## 4H-SiC in P6_3mc, Si vacancy, charge-state-specific ground-state geometry
HSE results
remark: not checked against measurements
relaxation volume of the defect with charge -2, electron chemical potential at the VBM: 3.6 Å^3
relaxation volume in charge state -2 with the Fermi level at the conduction band minimum: 2.9 Å^3
change in formation energy per unit tensile biaxial strain in the (001) plane for charge state -2 with the Fermi level at the valence band maximum: 16 meV/%
dE^f/dε under [100] uniaxial tension, charge state -2, EF = EV: 6 meV/%

## o-HfO2 in Pca2_1, Mg–C defect pair (Mg_Hf–C_O), charge-state-specific ground-state geometry
HSE results
remark: not checked against measurements
relaxation volume of the defect with charge +1, electron chemical potential at the VBM: 1.6 Å^3
relaxation volume in charge state +1 with the Fermi level at the conduction band minimum: 3.0 Å^3